Task: estimate the r2SCAN+rVV10 result for ordered Mg0.5Cd0.5Te (space group Pmc2_1).
Answer: Cd 4d orbital occupancy per atom 10, cadmium 4d band centre (filled states only, valence band top at zero) -8.00 eV, Te 5s orbital occupancy per atom 1.9, tellurium 5s band centre (filled states only, valence band top at zero) -10.42 eV, Te 5p orbital occupancy per atom 5.2 and tellurium 5p band centre (filled states only, valence band top at zero) -1.69 eV

Q: What does r2SCAN meta-GGA give for MgNiPt2 (space group I4/mmm)?
A: The unsigned on-site spin magnetic moment (Ni, w/ SOC) is 1.05 μ_B, the unsigned on-site spin magnetic moment (Pt, w/ SOC) is 0.19 μ_B and the total spin magnetization with SOC is 1.35 μB per formula unit.

Q: What does r2SCAN meta-GGA give for Sr2TiPt4Ga3 (space group P-4m2)?
A: The Drude plasma frequency is 2.12 eV, the root-mean-square Fermi velocity is 3.04 ×10⁵ m/s, the bulk resistivity × electron mean free path is 37.5 ×10⁻¹⁶ Ω m², the lowest free-carrier plasma energy is 1.30 eV, the max. plasma freq. is 2.43 eV and the ρλ along the most favorable axis is 28.7 ×10⁻¹⁶ Ω m².

Task: estimate the r2SCAN meta-GGA result for ScAg3Zn4 (space group P4/mmm).
Answer: density of electronic states at ε_F 0.35 per eV per atom

Q: What does HSE06 hybrid DFT give for Na2S2O5 (space group P2_1/c)?
A: The computed minimum vertical gap between the valence and conduction bands is 4.90 eV and the computed fundamental gap including spin–orbit effects is 4.89 eV.

Q: What does r2SCAN meta-GGA give for Fe3PdSb8 (space group P2/m)?
A: The max. atomic-sphere spin moment m_s is 2.02 μ_B.

Q: What does r2SCAN meta-GGA give for technetium dioxide (TcO2) (space group P2_1/c)?
A: The electron effective mass m* is 2.40 m₀.

Task: estimate the r2SCAN meta-GGA result for La2AgAl3 (space group Fmmm).
Answer: density of electronic states at ε_F 0.76 per eV per atom